At the HISS level, TiAu8 (space group I4/mmm) shows a density of states within about 0.4 eV of the Fermi energy of 0.444 states/eV per atom.
At the HSE12s level, substitutional Ti on the Zr site (17-fold site) in zirconium cobalt antimonide (Zr₅CoSb₃) (space group P6₃/mcm, No. 193) (substituted fraction x = 1/20) shows a density of states within about 0.4 eV of the Fermi energy of 0.545 states/eV per atom.
According to PBEsol, a neutral N vacancy (next to 2 Hf and 4 Zr) in Hf2Zr2N3 (space group P-1) (28-atom cell) has a density of states within about 0.4 eV of the Fermi energy of 0.393 states/eV per atom.
According to BLYP, copper germanium telluride (space group Cc, No. 9) has a density of states within about 0.4 eV of the Fermi energy of 0.256 states/eV per atom.
According to PBEsol, a neutral Rh monovacancy in intermetallic Sc₂RhZn (space group Fm-3m, No. 225) (supercell of 32 atoms) has a density of states within about 0.4 eV of the Fermi energy of 0.669 states/eV per atom.
At the optB88-vdW level, intermetallic Ti₄Ir₂₇Rh (space group Cmmm, No. 65) shows a density of states within about 0.4 eV of the Fermi energy of 0.767 states/eV per atom.
At the r2SCAN+rVV10 level, a neutral N interstitial in CaNiCuSi2 (space group I-4m2) (25-atom cell) shows a density of states within about 0.4 eV of the Fermi energy of 0.378 states/eV per atom.
According to r2SCAN-L, YZrZn (space group Cmcm) has a density of states within about 0.4 eV of the Fermi energy of 0.842 states/eV per atom.